First-principles data

GGA-PBEsol run on Fe-Ga-Al compound Fe7Ga4Al20 (space group Pm-3, cubic), (100) face, no spin finished: surface energy γ = 1.6 J/m²
r2SCAN+rVV10 run on sodium tungsten oxide (Na3W2O7) (space group P2_1/c, monoclinic) finished: minimum principal-axis plasma energy ħω_p,min = 0.01 eV, E_p,mid/E_p,max of the three principal plasma energies = 0.99, solar-weighted absorptance of a planar surface = 59 %, T_vis (daylight, 10 nm thick film) = 97 %, plasmonic FOM (−Re ε/Im ε) at 633 nm = 0.00, power reflection coefficient at 633 nm = 1 %